DFT results

| Formula | Space group | Theory | ΔE_f [eV per atom] |
|---|---|---|---|
| PtSSb | No. 31 | r2SCAN | -0.43 |
| Cl2O4Zn5 | No. 115 | r2SCAN+rVV10 | -1.56 |
| BeLi2Si | No. 194 | r2SCAN | -0.22 |
| Co3LaO6 | No. 12 | r2SCAN+U | -1.88 |
| CaScRuH6 | F-43m | r2SCAN | -0.56 |
| PbZrCl2 | P-6m2 | optB86b-vdW | -1.29 |
| CaF6Li2Pb | No. 225 | HSE06 | -3.04 |
| Ce4Co6Ge6Mg | No. 229 | r2SCAN | -0.47 |